compound, space group, functional, result
Mn3RhAs4, Pm, r²SCAN, largest local moment 3.18 μ_B; μ_0M_s 0.74 T
cubic Fe2Pt, Fd-3m, r²SCAN, formation enthalpy -0.16 eV per atom